Sn on Ga's site next to a vacancy of Ga in wurtzite GaN (P63mc) (charge +1, spin 3/2, about Cs symmetry, nucleus: Ga with 4 N at 1.93 to 1.95 Å, 1.93 Å from the atom with the most spin, mean of 2 alike, the lower in isotropic coupling's size of 2 such) was studied in r2SCAN on HSE06 geometries (remark: the ground state is unsure; the isotropic part lacks core polarization; in a test radical the isotropic part was over 25% off the all-electron value), where its isotropic hf interaction constant a of ⁶⁹Ga equals -36.1 MHz and its b(⁶⁹Ga) (axial hf term, A∥ = a + 2b) equals 0.40 MHz.

A Tc substitutional on Ga in monoclinic gallium sesquioxide (charge +3, spin 1/2, on the Ga site with 4 O at a mean 1.84 Å, about Cs symmetry, nucleus: Ga with 4 O at 1.81 to 1.97 Å, 3.16 Å from the atom with the most spin, mean of 2 alike) was studied in DD-PBE0 on HSE06 geometries (remark: the isotropic part lacks core polarization), where its isotropic hf interaction constant a of ⁶⁹Ga equals 29.0 MHz and its b(⁶⁹Ga) (axial hf term, A∥ = a + 2b) equals 4.18 MHz.